compound & space group & case & theory & static dielectric constant κ \\
\hline
Ca4H6BrCl & C2/m, #12 & +1.5% biaxial strain in the (010) plane & r2SCAN+D3(BJ) & 13.2 \\
ilmenite-type ZnSnO3 & R-3 & -3% biaxial strain in the (0001) plane & r2SCAN meta-GGA & 12.3 \\